Calculated properties

At the r2SCAN meta-GGA level, VHfB3 (Cmcm) shows a mean atomic volume of 9.6 A^3/atom.
At the r2SCAN meta-GGA level, ZnNb6Te8 (P-3) shows a mean atomic volume of 24.5 A^3/atom.